DFT results

According to GGA-PBEsol, dititanium nitride (Ti2N) (P42/mnm) (in the Zr2N lattice) has a mean distance to the nearest neighbour of 2.187 Å and a mean distance from the Ti site to its 3 nearest neighbours of 2.237 Å.
According to LDA, ordered In0.5Ga1.5O3 (R3) (ε_biax = +3% in the (0001) plane) has a volume of 10.5 Å³/atom.
According to SCAN, antimony (Sb) (Fm-3m) has a density of states within about 0.2 eV of the Fermi level of 0.673 states/eV per atom and a mean Fermi velocity of 14.33 10⁵ m/s.
At the rSCAN level, SiSn (P63mc) shows a calculated band gap of 0.51 eV.